DFT results

Calculations on a nearest-neighbor Ga_Si–Li_i pair in α-quartz silica (charge state 0) with r2SCAN meta-GGA (remark: such values missed their lab check) yield an initial-state E_B(defective) − E_B(pristine) for Si 2p, averaged over 2 atoms 3.7 Å from the defect center of -0.54 eV, a defect-induced change in the 2p binding energy of one silicon atom 3.9 Å from the center of the defect (initial-state model, relative to the perfect crystal) of 0.57 eV and a defect-induced change in the 2p binding energy of one silicon atom 4.0 Å from the center of the defect (initial-state model, relative to the perfect crystal) of 0.34 eV.
With ωB97X-D3(BJ), we obtain for gaseous NiF(iPr-amd)⁺ (quartet, cation of: (N,N'-diisopropylacetamidinato)fluoronickel) (remark: a ground state's spin is unsure) a Hirshfeld charge of the nickel atom of 0.51 e, a Hirshfeld charge of the fluorine atom of -0.29 e, a Hirshfeld charge on the N,N'-diisopropylacetamidinato ligand of 0.78 e, a net Hirshfeld spin population at the Ni site of 1.71, a net Hirshfeld spin population at the F site of 0.17 and a Hirshfeld spin population on the N,N'-diisopropylacetamidinato ligand of 1.12.
Calculations on a Si atom (in C4H12N2Si; bonded to 2 N, and to O and Ir of the surface) of reacted SiH2(NMe2)2 (split into C4H12N2Si (on Ir and O), H (on O) and H (on Ir)) on Ir(111)-(2×2) with 0.25 ML of O in fcc sites (coverage = 0.98/nm2) with r2SCAN+rVV10 (remark: other products may be lower) yield a Si-N bond length (min) of 1.71 Å, a length of the longest silicon–nitrogen bond of 1.83 Å, a r(Si_ads–O_surf) of 1.70 Å, a r(Si_ads–Ir_surf) of 2.30 Å and a height z (z = 0 at the top heavy atom of the adsorbate-free surface) of 1.0 Å.
Calculations on the band of the wag of NH2 bonded to Al (mixed with the bend of NH bonded to Al and Mo; the lower in wavenumber of 2 such; one mode per cell) at the reacting site after the step N-H* + MoO2Cl2 → N-MoO2Cl* + HCl on NH2/H-terminated AlN(10-10) (one NH2 on each surface Al, one H on each surface N) (cell area 0.9 nm²) with r2SCAN+rVV10 (remark: the product may have lower forms; less sure, as it couples to atoms that were held) yield a harmonic normal-mode frequency of 591 1/cm.
With B3LYP-D4/C-PCM, we obtain for TS2 for the aqueous acid hydrolysis of the Si-N bond in the SiF3-NHSiH3 silicon nitride cluster by H3O⁺ (2 further explicit waters, etchant at 1 mol/L, associative path; at this point: H transfer) a silicon–nitrogen separation along the bond to the leaving group of 1.770 Å and an absolute value of the imaginary frequency of 867 1/cm.
Calculations on a nearest-neighbor Nb_Hf–V_O pair in monoclinic hafnium oxide (space group No. 14) (charge state -1, S = 1, O site with 4 Hf neighbors at 2.20 Å on average, approximate C1 symmetry) with HSE06 hybrid DFT yield an integrated spin density summed over all Hf sites of 0.11 electrons, an integrated spin density summed over all Nb sites of 1.49 electrons and an integrated spin density summed over all O sites of 0.40 electrons.
Calculations on the cleavage of the Mo–O bond by aqueous F⁻ in the MoO2(OH)-OMoO2OH cluster model of MoO3 (2 added explicit waters, c(etchant) = 1 mol/L, via initial addition of the new group to the metal) with r2SCAN-D4/SMD//B3LYP-D4 (remark: this method missed its lab check; the change with temperature is unreliable; the metal has fewer neighbors than in many solids, so may react far more easily than its film; the metal may hold too few waters; ωB97M-V's barriers on metals are below measured ones; forms with a further bridge, which can be much lower, were left out) yield a log10 k (Eyring, per bond, k in s⁻¹, 80 °C, 1 M etchant) of 8.2.
With HSE06 hybrid DFT, we obtain for an N vacancy with 2 H atoms added near the interface between Si3N4 and the polar faces of Al0.25Ga0.75N (1.4 Å into Al0.25Ga0.75N from its metal-face (0001) plane, which forms interface 1 with Si3N4) (remark: one site in one model) a total spin magnetic moment (q = -1) of 0.00 Bohr magnetons.
Calculations on the band of the rock of NH2 bonded to Hf and Si (mixed with the Si-N stretch of NH2 bonded to Hf and Si; one mode per cell) at the reacting site before the step N-HfCl2(NH2)* + NH3 → N-HfCl(NH2)2* + HCl (earlier: HfCl4 binds at N-H and loses Cl as HCl, then NH3 replaces the grafted group's Cl with NH2, releasing HCl) on β-Si3N4(0001) with NH2 and NH coverages of 6.0 and 6.0 nm⁻² (cell area 1.5 nm²) with DFT (PBEsol) (remark: not checked against measurements; rough, from few k-points) yield an in-plane IR intensity per cell (x + y) of 260 km/mol.
Calculations on Mn on Zr's site in monoclinic ZrO2 (space group P21/c) (net spin 3 μB at charge 0 and 4 μB at charge -1) with HISS (remark: the host also self-traps holes; such values missed their lab check) yield a luminescence band width at 0 K for capture of a hole by the defect with charge -1 of 0.56 eV.
Calculations on the recoil ejection of CuH from the surface of initially clean Cu(111) with 4.6 H atoms added per nm² (whole-group outward normal kick of CuH (shared ligands counted), surface bonds 9 Cu-Cu + 1 Cu-H + 2 H-Cu, Cu depth 0.91 Å below the highest atom, 0.66 nm² cell at 0 K) with PBEsol on r2SCAN geometries (remark: the same calculation in r2SCAN missed its lab check on differences between elements' cohesive energies) yield a ΔE for removal of neutral CuH to infinity (all atoms frozen) of 5.21 eV.
With HSE06 ΔSCF, we obtain for an added S atom (bonded to 1 H at 1.34 Å and 1 Si at 2.13 Å with an angle of 97°; 0.4 Å into the amorphous SiO2 from the Si/SiO2 interface at the channel's upper face) at a Si dangling bond (backed by two Si and one O) with added SH (charge 0; at the Si/SiO2 interface at the channel's upper face) in a stack of HfO2/SiO2 on a (001)-oriented silicon substrate (remark: atoms' shifts narrowly missed their lab check; one small model of the interface) a S 2p3/2 peak position in binding energy (zero at the Si VBM, one-point experimental calibration) of 161.81 eV.
Calculations on an O atom (bonded to 1 In and 3 Zn; 2.99 Å from the defect) at an O vacancy holding one H (charge +1; as H on metal; the missing O was bonded to 3 In and 1 Zn; nearest metals Zn at 2.0 Å, In at 2.3 Å, In at 2.4 Å, In at 2.8 Å and In at 2.8 Å) in a-InGaZnO (In:Ga:Zn = 5:1:6) with r2SCAN meta-GGA (remark: such values missed their lab check; a learned potential made the glass) yield an oxygen-17 quadrupolar coupling C_Q of 2.12 MHz and an EFG asymmetry parameter η of 0.45.
With HSE06 hybrid DFT, we obtain for the Cr_Si defect in 3C-silicon carbide (3C polytype, charge 0, spin 1, about Td symmetry, nucleus: Cr with 4 C at 1.95 Å, part of the defect and with the most spin) (remark: transition-metal guests' couplings missed their lab check; the orbital term is left out, and may be large) a smallest-magnitude principal value of the ⁵³Cr hyperfine tensor of 16.4 MHz, an intermediate-magnitude principal HFCC A_ii(⁵³Cr) of 16.4 MHz, a ⁵³Cr A-tensor principal component of largest magnitude of 16.4 MHz and a core-polarization correction to the Fermi-contact hyperfine coupling of chromium-53 of 61.4 MHz.
With HSE06 (partly with r2SCAN force constants) + T-matrix and Boltzmann transport, we obtain for the Mn_Ga defect in indium gallium zinc oxide (space group No. 160) (ordered model, q = 0, 4 unpaired e⁻, defect density 1e20 cm⁻³, orientational average) (remark: the same calculation in r2SCAN missed its lab check; leaves out scattering by the defect's spin or reorientation; the real, disordered material conducts heat much less well; probably a little high, from the phonon mesh) a κ_L reduction at 300 K of 2.5 % and a thermal resistivity increment ΔW (300 K) of 1.0 m K/kW.
Calculations on an O atom (bonded to 1 In and 2 Ga; 3.31 Å from the defect) at an O vacancy holding one H (charge +1; as H on metal; the missing O was bonded to 1 In and 2 Ga; nearest metals Ga at 1.7 Å, In at 2.2 Å, Ga at 2.8 Å, Ga at 3.0 Å and Ga at 3.3 Å) in amorphous In-Ga-O with In:Ga = 1:5 with r2SCAN meta-GGA (remark: not checked against measurements; a learned potential made the glass; includes a lasting rearrangement of the glass; without the cell's charged background, about 0.2 eV higher per unit of positive charge; with the core hole its sign may differ) yield an initial-state contribution to the O 1s binding energy shift from the average over O atoms in the defect-free film of 0.47 eV and an initial-state O 1s core-level binding energy shift relative to the same atom in the defect-free structure of 0.16 eV.